Formula  Symmetry  System  Functional  Remark  Result
B1 Ni1 Rh2 Y1  P4/mmm  +1% uniaxial strain parallel to [100]  LAK  -  density of states within about 0.2 eV of the Fermi level 0.061 states/eV per atom
Pt1 Ta1  Pmma  ε = +2% along [001], all other strain components zero  LDA  -  density of states within about 0.2 eV of the Fermi level 0.850 states/eV per atom; mean Fermi velocity 3.797 10⁵ m/s
Au2 Mg1 Mn1 N2 Pt4  I4/mmm  -  HSE  not the ground state  density of states within about 0.2 eV of the Fermi level 0.231 states/eV per atom; spin polarisation near the Fermi level -2.77 %; largest spin moment on one atom 3.584 μB
C1 Pb1 Si1  Imm2  -  HSE  -  density of states within about 0.2 eV of the Fermi level 0.152 states/eV per atom